First-principles data

compound; system; method; remark; activation barrier (from the adsorbed state) [eV]; transition-state energy (relative to the separated reactants) [eV]; reverse barrier (from the adsorbed products) [eV]
α-cristobalite SiO2(101) with 4.9 single silanols per nm²; "reaction O-SiH3* + H2O2 → O-SiH2(OOH)* + H2 (co-reactant's ligand exchange; following O-H* + SiH3(NiPr2) → O-SiH3* + HNiPr2; the grafted Si is bonded to one O of the surface), 1.63 nm² cell"; rev-vdW-DF2//r2SCAN+rVV10; "r2SCAN+rVV10 missed its lab check on barriers; a lower path may exist"; 1.20; 0.52; 1.59